Calculated properties

Within LAK ΔSCF on r²SCAN geometries, an O atom (neighbours Ga at 1.90 Å (which has 4 O), Ga at 1.94 Å (5 O), Zn at 2.12 Å (5 O), In at 2.17 Å (6 O)) in InGaZnO4 in a low-density amorphous state at 5.53 g/cm³ (defect-free quenched configuration #5) (remark: not checked against measurements; a learned potential made the glass) is found to have a core-level O 1s binding-energy shift (relative to its element's mean in the defect-free film) of 0.07 eV.
An O atom (bonded to 2 Si at 1.60 to 1.72 Å with an angle of 129°; 2.3 Å from the defect's centre; 1.0 Å into the amorphous SiO2 from the interface) at interstitial H (charge -1; 0.5 Å into the amorphous SiO2 from the interface) in a stack of SiO2 on Si(111) was studied in r²SCAN ΔSCF on HSE06 geometries (remark: atoms' shifts narrowly missed their lab check; one small model of the interface), where its core-level O 1s binding-energy shift (relative to the same atom without the defect) equals -1.19 eV.
An O atom (in C2HF3O2; bonded to H and C) of reacted CF3COOH (turned into C3H4F3O2 (with CH3 from the slab, on Si)) on TMS-functionalized α-cristobalite SiO2(101) with 2.4 O-TMS and 2.4 OH per nm² (θ = 0.61 nm⁻²) was studied in PBEsol ΔSCF on r²SCAN+rVV10 geometries (remark: not checked against measurements; one of several forms of this termination; other products may be lower), where its core-level O 1s binding-energy shift (relative to O bonded to H and C in gaseous CF3COOH) equals -2.96 eV.
An O atom (of a hydroxyl; neighbours Ga at 1.85 Å (which has 4 O), Ga at 1.94 Å (5 O); H at 1.008 Å; 1.01 Å from the defect) at interstitial H (charge +1; as a hydroxyl; nearest metals Ga at 2.2 Å, Ga at 2.3 Å, Ga at 2.6 Å, Ga at 2.9 Å and Ga at 2.9 Å) in amorphous form of Ga2O3 was studied in HSE06 ΔSCF on r²SCAN geometries (remark: a learned potential made the glass; includes a lasting rearrangement of the glass; without the cell's charged background, about 0.2 eV higher per unit of positive charge), where its core-level O 1s binding-energy shift (relative to its element's mean in the defect-free film) equals 0.75 eV.